[r2SCAN] InAu₂Bi (Pmma): density of states N(E) averaged over approximately E_F ± 0.4 eV = 0.388 states/eV per atom
[r2SCAN] Sc4Si3 (I-43d), Ge substituting for Si, 1 in 12: density of states N(E) averaged over approximately E_F ± 0.4 eV = 0.458 states/eV per atom
[optPBE-vdW] RhPd₆Ni (P4/mmm): density of states N(E) averaged over approximately E_F ± 0.4 eV = 1.649 states/eV per atom, near-E_F spin polarization = -20.29 %, largest local magnetic moment (spin contribution) = 0.802 Bohr magnetons
[r²SCAN+SOC] Ca2HfTaN4 (P2/m), O substituting for N (next to 3 Ca, 2 Hf and 1 Ta), 1 in 16: density of states N(E) averaged over approximately E_F ± 0.4 eV = 0.217 states/eV per atom
[rSCAN] YSc₂RhAl₃Si₂ (Amm2), neutral Rh-site vacancy (V_Rh), 36-atom cell: density of states N(E) averaged over approximately E_F ± 0.4 eV = 0.370 states/eV per atom
[rSCAN] TaVIrCo₂ (Cmmm): density of states N(E) averaged over approximately E_F ± 0.4 eV = 0.870 states/eV per atom
[HSE06] Ni₄AgIn (F4̄3m), Fe incorporated on the Ni sublattice (Fe_Ni), 1 in 16: density of states N(E) averaged over approximately E_F ± 0.4 eV = 0.310 states/eV per atom, near-E_F spin polarization = -18.64 %, total spin moment per cell = 14.1 Bohr magnetons, largest local magnetic moment (spin contribution) = 3.350 Bohr magnetons
[r²SCAN+rVV10] Hf₂MnIr (P4/mmm), Ni incorporated on the Ir sublattice (Ni_Ir), 1 in 8: density of states N(E) averaged over approximately E_F ± 0.4 eV = 0.374 states/eV per atom
[BEEF-vdW] Ta4TiVO12 (Cm): density of states N(E) averaged over approximately E_F ± 0.4 eV = 0.364 states/eV per atom, near-E_F spin polarization = 22.27 %, largest local magnetic moment (spin contribution) = 2.312 Bohr magnetons
[HSE06] Hf₄Ti₂Al₃C₃ (C2/c), B incorporated on the C sublattice (B_C) (site 2 of 2), 1 in 6: density of states N(E) averaged over approximately E_F ± 0.4 eV = 0.299 states/eV per atom
[HSE06] Mg₂LaSi₂ (I4/mmm), As incorporated on the Si sublattice (As_Si), 4.17% As: density of states N(E) averaged over approximately E_F ± 0.4 eV = 0.339 states/eV per atom
[LDA] Sc₄GeAsTe₂ (P2/m), neutral Ge-site vacancy (V_Ge), 32-atom cell: density of states N(E) averaged over approximately E_F ± 0.4 eV = 0.452 states/eV per atom
[r²SCAN+SOC] Ti₈Al₇Ge (Imma), far pair: density of states N(E) averaged over approximately E_F ± 0.4 eV = 0.740 states/eV per atom
[PBEsol] GaAl₆P₃As₄ (P1̄): density of states N(E) averaged over approximately E_F ± 0.4 eV = 0.362 states/eV per atom
[HSE06] Zn₂V₃MnO₈ (C2/m): density of states N(E) averaged over approximately E_F ± 0.4 eV = 0.007 states/eV per atom, largest local magnetic moment (spin contribution) = 3.567 Bohr magnetons
[SCAN+rVV10] TaPd (P4/nmm), Ga incorporated on the Pd sublattice (Ga_Pd), 1 in 16: density of states N(E) averaged over approximately E_F ± 0.4 eV = 0.624 states/eV per atom